{"compound": "adatom of Se on free-standing monolayer WSe2 (2H) under 2% biaxial compression", "method": "r²SCAN+rVV10", "lowest-energy charge state for a mid-gap Fermi level [e]": 0.00}